Calculated properties

We ran PBEsol on HSE06 geometries on a lithium-on-gallium substitution (LiGa) in GaP (charge -1, spin 1/2, about C3v symmetry, nucleus: P with 3 Ga at 2.31 to 2.33 Å and 1 Li at 2.33 Å, 3.94 Å from the atom with the most spin, mean of 3 alike) and found that its net spin on the atom (in its Voronoi cell) is 0.034 electrons.
We ran HSE06 on Ca on Ga's site next to Fe on Ga's site in wurtzite GaN (space group P63mc) (charge -1, spin 5/2, about Cs symmetry, nucleus: Ga with 4 N at 1.94 to 1.96 Å, 3.19 Å from the atom with the most spin, mean of 2 alike) (remark: the isotropic part lacks core polarization) and found that its principal ⁶⁹Ga hyperfine value (smallest in size) is 4.62 MHz, its principal ⁶⁹Ga hyperfine value (middle in size) is 5.43 MHz and its principal ⁶⁹Ga hyperfine value (largest in size) is 7.75 MHz.
We ran PBEsol ΔSCF on HSE06 geometries on an O atom (bonded to 1 C at 1.42 Å and 1 Si at 1.68 Å with an angle of 116°; 1.4 Å from the defect's centre; 0.4 Å into the amorphous SiO2 from the interface) at a Si vacancy (charge +1; spin moment 1 μB; 0.7 Å into the 4H-SiC from the interface) in a stack of SiO2/4H-SiC(11-20) (remark: atoms' shifts narrowly missed their lab check; one small model of the interface; the mean of any spin-split line; includes a wider rearrangement of the stack; atoms move off their sites) and found that its core-level O 1s binding-energy shift (relative to the same atom without the defect) is 0.82 eV.
We ran HSE06 on a tantalum–nitrogen defect pair (TaZr–NO) in m-O2Zr (charge -1, spin 1/2, on the O site with 4 Zr at a mean 2.21 Å, about C1 symmetry, nucleus: Zr with 6 O at 2.07 to 2.32 Å and 1 N at 2.19 Å, 3.26 Å from the atom with the most spin) and found that its net spin on the atom (in its Voronoi cell) is 0.055 electrons, its net s spin on the atom (in its PAW sphere) is 0.004 electrons and its net d spin on the atom (in its PAW sphere) is 0.039 electrons.
When solid Cr(C5H7O3)3 (C5H7O3 has SMILES COC(=O)C=C(C)[O-]) (P-1 molecular solid, 2 f.u. in each primitive cell, hypothetical packing borrowed from the analogous aluminum compound) is calculated with r2SCAN-D4//rev-vdW-DF2 (remark: the same calculation in rev-vdW-DF2 missed its lab check on differences between like compounds), the static sublimation energy (no vibrations) is 134.8 kJ/mol, the sublimation enthalpy at 298 K is 129.7 kJ/mol and the D4 dispersion part of the static sublimation energy is 80.0 kJ/mol.
We ran HSE06 on a nitrogen–nitrogen defect pair (NO–NO) in ferroelectric orthorhombic HfO2 (charge -1, spin 1/2, on the O site with 3 Hf at a mean 2.10 Å and the O site with 4 Hf at a mean 2.18 Å, about C1 symmetry, nucleus: Hf with 6 O at 2.04 to 2.27 Å and 1 N at 2.17 Å, 2.17 Å from the atom with the most spin) (remark: this charge is never the stable one; the electron may be partly the host's own; the isotropic part lacks core polarization) and found that its isotropic ¹⁷⁷Hf hyperfine coupling a is -22.9 MHz and its axial ¹⁷⁷Hf hyperfine coupling b (A∥ = a + 2b) is -0.45 MHz.
We ran RPBE + harmonic transition-state theory on rescaled r2SCAN geometries and vibrations on an added chlorine atom in amorphous TiSi (mean across supercells, quantum tunneling not included) (remark: not checked against measurements; a site's energy may be too low, if the glass itself settled; a most stable site has a host atom moved to another place, and a lower one may have been missed; one hop may have a higher saddle; a saddle's energy may be too low, if the glass itself settled; an unconverged hop may be higher; for H in metallic glasses such barriers are mostly above the measured ones; a learned potential made the glass; may be off by several orders of magnitude) and found that its log10 of the diffusivity in m²/s (25 °C) is -48.2, its log10 of the diffusivity in m²/s (100 °C) is -39.9 and its log10 of the diffusivity in m²/s (400 °C) is -25.3.
When substitutional C on an O site near the amorphous HfO2/amorphous InGa3Zn2O8 interface (within non-crystalline HfO2, 0.1 Å from interface no. 1) is calculated with HSE06 (remark: one site in one model; shallow levels aren't counted; includes a wider rearrangement of the stack), the stable charge across the gap of amorphous InGa3Zn2O8 is 6 e.
We ran rev-vdW-DF2//r2SCAN+rVV10 on the reaction Ti(dmae)* + Hdmae(g) → Ti(dmae)2* + H* (on O) (dmae = 2-dimethylaminoethoxide) at a top Ti atom (originally bonded to 5 O) on bare anatase TiO2(101) (1.55 nm² cell) (remark: not checked against measurements; crowded by its periodic images) and found that its reaction energy of the ligand's uptake is -1.15 eV.
When CW (space group P-6m2) (WC-type phase, stretched in the [2-1-13] direction under uniaxial stress conditions) is calculated with r2SCAN, the strain energy (at 1% tensile strain) is 2.3 meV/atom, the strain energy (at 2.5% tensile strain) is 14.1 meV/atom, the strain energy (at 5% tensile strain) is 53.1 meV/atom, the strain energy (at 7.5% tensile strain) is 111.8 meV/atom, the strain energy (at 10% tensile strain) is 185.2 meV/atom and the strain energy (at 12.5% tensile strain) is 269.0 meV/atom.
We ran DD-RSH-CAM on a nickel-on-aluminum substitution (NiAl) in ordered In0.25Al0.75P (space group P-43m) (chemically ordered alloy) and found that its distance from the Ni atom to its nearest neighbour, P (charge +1) is 2.40 Å, its displacement of the Ni atom from the lattice site (charge +1) is 0.13 Å, its distance from the Ni atom to its nearest neighbour, P (charge 0) is 2.39 Å, its displacement of the Ni atom from the lattice site (charge 0) is 0.01 Å, its distance from the Ni atom to its nearest neighbour, P (charge -1) is 2.40 Å and its displacement of the Ni atom from the lattice site (charge -1) is 0.09 Å.
When the etch step *RuF4 + *F → RuF5(g) (the Ru is an adatom, and takes F from the terrace) on Ru(10-10) with a terrace F density of 1.1 per nm² (A = 0.92 nm² per surface cell) is calculated with rev-vdW-DF2//r2SCAN+rVV10 (remark: not checked against measurements; its electronic state is in doubt; other bonds change too; r2SCAN+rVV10's magnetism here may be an artefact; the open-shell product is less sure), the overall barrier (largest rise from any state to a later one, desorption included) is 6.15 eV.